Simulation summary

Calculations on an Os adatom on Cu(100) with r²SCAN+rVV10 (remark: this method missed its lab check on barriers) yield an activation energy for adatom hopping along the easiest direction of 1.015 eV and an exchange diffusion barrier with a surface atom of 0.640 eV.